Calculations on Cu<sub>3</sub>VSe<sub>2</sub>S<sub>2</sub> (Cmm2, no. 35) with DFT-LDA (remark: doubtful: it includes the strain energy of another functional's geometry) yield an alloy formation enthalpy from the P-43m parent compounds Cu<sub>3</sub>VSe<sub>4</sub> and Cu<sub>3</sub>VS<sub>4</sub> of -3.611 meV atom⁻¹.